First-principles data

## Ca3Cu4In2 (C2/m)
r²SCAN results
calculated energy gap: 0.00 eV

## Cs2Na2HfS4 (C222)
MN15-L results
calculated energy gap: 2.93 eV

## alpha-KrF2
HSE06+D3 results
calculated energy gap: 5.42 eV

## LaFe2Ga (P63/mmc), on the lattice of LaFe2Si
LAK results
calculated energy gap: 0.00 eV